First-principles data

Compound	Space group	System	Theory	Remark	Result
gaseous MoCp(OMe)2	-	name: (cyclopentadienyl)dimethoxomolybdenum	B2GP-PLYP-D3(BJ)//ωB97X-D3(BJ)	not checked against measurements	vertical ionization energy 5.98 eV; adiabatic ionization energy 5.50 eV; adiabatic electron affinity 0.74 eV; anion vertical detachment energy 1.11 eV
gas-phase reaction SnCl2 → SnCl + Cl	-	-	a collision-limit estimate on CCSD(T)//PBE0-D3(BJ)	not checked against measurements; spin-orbit coupling is treated only roughly	log10 of an upper bound on the high-pressure rate constant in s⁻¹ (200 °C) -25.3; log10 of an upper bound on the high-pressure rate constant in s⁻¹ (300 °C) -18.1; log10 of an upper bound on the high-pressure rate constant in s⁻¹ (400 °C) -13.1
Nb	Im-3m	Nb vacancy	RPBE + defect scattering theory	-	residual resistivity in the dilute limit 5.22 μΩ cm per at.%
ligand-exchange pathway from Ga(C2H5)3 + Si2H6 to GaH(C2H5)2 + CH3CH2SiH2SiH3 in the gas phase	-	-	ωB97X-D3(BJ)	-	reaction entropy at 298 K and 1 bar 25.9 J/(mol K); zero-point contribution to the reaction enthalpy 1.1 kJ/mol